compound; space group; case; functional; remark; result; lab value
CdMn2SSe2; Imm2; on the lattice of CdZn2SSe2; DFT-r2SCAN; -; "mean distance to the nearest neighbour 2.423 Å; mean distance from the Mn site to its 4 nearest neighbours 2.454 Å"; -
Zr4GaSi; I422; -; PET-OMAD-S (machine-learned potential); without LO-TO splitting; highest zone-center phonon 310 cm-1; -
Cu6SnO8; Fm-3m; -; r²SCAN+D3(BJ); -; formation energy -0.91 eV/atom; -
BaFe4InO7; F-43m; -; DFT-r2SCAN; not the ground state; volume 13.3 Å³/atom; -
MnCoPd2Ni2; P2/m; +0.75% uniaxial strain along [010]; DFT-HSE06; -; "density of states within about 0.2 eV of the Fermi level 0.220 states/eV per atom; spin polarisation near the Fermi level -13.67 %; largest spin moment on one atom 4.130 μB"; -
Fe2MnPd; Fm-3m; -; RPA@PBEsol; doubtful: it includes the strain energy of another functional's geometry; formation energy 0.04 eV/atom; -
Au3AgIn5; I-4m2; -; PET-OMat-S (machine-learned potential); -; "shear modulus (Hill average) 13.42 GPa; Young's modulus (Hill average) 37.17 GPa; elastic constant C11 76.32 GPa; elastic constant C12 38.65 GPa; elastic constant C13 45.40 GPa; elastic constant C33 71.63 GPa"; -
cubic SrVO3; Pm-3m; +2.25% shear strain between [110] and [001]; DFT (LDA); doubtful: the k-mesh, or the interpolation on it, may be too coarse; "spin polarisation near the Fermi level 10.32 %; largest spin moment on one atom 0.279 μB"; -
α-WB; I4_1/amd; -; AM05; -; density of states within about 0.2 eV of the Fermi level 0.298 states/eV per atom; -
Hf4O; Pm-3m; -; DFT-PBEsol; -; formation energy -1.14 eV/atom; -
Ag2Li2TiS4; I-42m; -1% uniaxial strain along [001]; PET-OMat-S (machine-learned potential); -; volume 21.3 Å³/atom; -
Pb6SSe2Te3; C2/m; -; DFT-PBEsol; -; formation energy -0.45 eV/atom; -
PbSn4S5; R-3m; +1.2% uniaxial strain along [0001]; DFT-PBEsol; -; "energy relative to the unstrained cell 0.565 meV/atom; uniaxial stress, positive in tension 0.654 GPa"; -
CdHg7S5Se3; P3m1; -; r²SCAN0; -; calculated band gap 0.91 eV; -
YCoAl2; Cmcm; -; DFT-PBEsol; -; elastic Debye temperature 403.9 K; -
Mn2CrSnS6; R3; -; SevenNet-0 (machine-learned potential); -; bulk modulus 44 GPa; -
SnO2; Pbca; -; vdW-DF3-opt1; -; electron effective mass 0.18 m_e; SnO2 (P42/mnm): electron mass 0.3 m_e (density-of-states)
Co2Pt2Ni3; C2/m; +1.6% uniaxial strain along [010]; DFT-HSE06; doubtful: it relaxed to a cell whose proportions differ from the given one's by over 8%; calculated band gap 0.00 eV; -
Y5ScFe2O2; Amm2; on the lattice of Y5ScGa2O2; DFT-PBEsol; doubtful; "mean distance to the nearest neighbour 2.474 Å; mean distance from the Fe site to its 8 nearest neighbours 2.931 Å"; -
Zr10CrW; P-1; +0.8% biaxial strain in the (001) plane; DFT-PBEsol; -; "density of states within about 0.4 eV of the Fermi level 1.367 states/eV per atom; energy relative to the unstrained cell 1.329 meV/atom; mean in-plane stress, positive in tension 1.234 GPa"; -
RbBaRhF6; F-43m; -; DFT-PBEsol; doubtful; hole mass (harmonic mean over directions) 5.962 m_e; -
Mg6BiSbN; F-43m; +2% biaxial strain in the (001) plane; DFT-HSE06; -; calculated band gap 0.00 eV; -
Ge2Si9C5; R3m; -; DFT-r2SCAN; -; density of states within about 0.4 eV of the Fermi level 0.161 states/eV per atom; -
BeCdHgSe3; P3m1; -; DFT (LDA); doubtful: the gap is so narrow that the bands may be inverted; electron effective mass 0.04 m_e; -